Ti3Cu4Si2 [P-62m], neutral titanium on the copper site (12-fold site), supercell size: 27 atoms by HSEsol => density of states within about 0.4 eV of the Fermi level 0.423 states/eV per atom
Zr2AuGe2 [P4/mbm], titanium substituting for zirconium, 1 out of 12 by r²SCAN => density of states within about 0.4 eV of the Fermi level 0.414 states/eV per atom
Pd2CuSn [P4/mmm], neutral copper-site vacancy, supercell size: 32 atoms by r²SCAN => density of states within about 0.4 eV of the Fermi level 0.451 states/eV per atom
Ti4AuZn [P4/mmm], niobium substituting for titanium (next to 8 Ti and 4 Zn), 1 out of 16 by r²SCAN => density of states within about 0.4 eV of the Fermi level 0.722 states/eV per atom
V2Se [P4/nmm] by HSE06+D3(BJ) => density of states within about 0.4 eV of the Fermi level 0.561 states/eV per atom
Sr2Au3Al6 [P31m], lanthanum substituting for strontium, 1 out of 6 by PBEsol => density of states within about 0.4 eV of the Fermi level 0.433 states/eV per atom
Ca5Pd2 [P-1], tantalum substituting for calcium (4-fold site), 1 out of 20 by optB88-vdW => density of states within about 0.4 eV of the Fermi level 0.750 states/eV per atom
Ni2InSnBi2 [P42/mcm] by r2SCAN+rVV10 => density of states within about 0.4 eV of the Fermi level 0.467 states/eV per atom, energy of mixing from Ni2InSn3 and Ni2InBi3 in the P42/mcm structure 25.54 meV/atom
Rh2Ni5Al7 [P2/m], neutral Al-on-Ni antisite (site 2 of 3), 28-atom cell by SOGGA => density of states within about 0.4 eV of the Fermi level 0.396 states/eV per atom
Ti2WNb2C5 [R3m], Hf substituting for Nb (site 2 of 2), 1 in 8 by r2SCAN+SOC (remark: doubtful: the cells may differ in a second way, such as a distortion that only some of them made, so their differences needn't come from the stated change) => density of states within about 0.4 eV of the Fermi level 0.283 states/eV per atom
V2Te9 [C2/c] by rVV10 => density of states within about 0.4 eV of the Fermi level 0.448 states/eV per atom
W [Pm-3n] by LDA => density of states within about 0.4 eV of the Fermi level 0.458 states/eV per atom